* G-phase Ti6Ni7Al16, Sn replacing Al (SnAl) (12-fold site), 1 in every 16 substituted: mBEEF density of states within about 0.4 eV of the Fermi energy 0.395 states/eV per atom
* Ca3ZnO (R-3m), N replacing O (NO), 1 in every 7 substituted: GGA-PBEsol density of states within about 0.4 eV of the Fermi energy 0.621 states/eV per atom
* Ta3W3Mo2 (Amm2), Ti substituting for Ta (next to 2 Mo, 2 Ta and 4 W), 1 in 12: SOGGA11 density of states within about 0.4 eV of the Fermi energy 0.639 states/eV per atom
* Sn6Ge5Si (P3m1), neutral Ge vacancy defect (VGe) (site 2 of 5), calculated in a cell of 36 atoms: GGA-PBEsol density of states within about 0.4 eV of the Fermi energy 0.224 states/eV per atom
* YMn2Ga2C (P4/mmm): r2SCAN meta-GGA density of states within about 0.4 eV of the Fermi energy 0.387 states/eV per atom, spin polarization near E_F 25.84 %, largest local spin magnetic moment μ_spin 2.846 Bohr magnetons
* MgCu3Zn9 (P-1), neutral Mg-on-Zn antisite (14-fold site), 26-atom cell: AM05 density of states within about 0.4 eV of the Fermi energy 0.287 states/eV per atom
* Mn3Fe3Ni (R3m), Ru substituting for Fe (next to 6 Fe, 5 Mn and 3 Ni), 1 in 12: r2SCAN meta-GGA (remark: doubtful: the cells may be in different spin or electronic states, so their differences needn't come from the stated change) density of states within about 0.4 eV of the Fermi energy 0.750 states/eV per atom, spin polarization near E_F -37.31 %, total spin magnetic moment of the cell 77.73 Bohr magnetons, largest local spin magnetic moment μ_spin 3.720 Bohr magnetons
* hcp Cu, (0001) biaxial strain, ε_∥ = +1.5%: rSCAN density of states within about 0.4 eV of the Fermi energy 0.310 states/eV per atom
* TiNbAl2 (P4/mmm), neutral Ti-on-Al antisite defect (TiAl), calculated in a cell of 32 atoms: GGA-PBEsol density of states within about 0.4 eV of the Fermi energy 0.667 states/eV per atom
* Ta3Ga2N (P4_132), P replacing N (PN), 25% P-doped: MS-B86bl (remark: doubtful: the average over energy may be far from the value at the Fermi level itself, and can even change the other way) density of states within about 0.4 eV of the Fermi energy 0.423 states/eV per atom
* Y2Ir3GaSi4 (C222): GGA-PBEsol density of states within about 0.4 eV of the Fermi energy 0.477 states/eV per atom
* MoPt9In2 (P4/mmm): TPSS density of states within about 0.4 eV of the Fermi energy 0.625 states/eV per atom
* NbW (P4/nmm): vdW-DF3-opt2 density of states within about 0.4 eV of the Fermi energy 0.659 states/eV per atom
* SrCaIrPtSn4 (Amm2): HSE06 hybrid DFT density of states within about 0.4 eV of the Fermi energy 0.299 states/eV per atom, formation energy referenced to the Amm2 phases of Sr2IrPtSn4 and Ca2IrPtSn4 4.734 meV atom⁻¹
* PdAsO4 (I4_1md): TASK density of states within about 0.4 eV of the Fermi energy 0.323 states/eV per atom
* Ca2RhPdSn4 (Amm2): MS-PBEl density of states within about 0.4 eV of the Fermi energy 0.370 states/eV per atom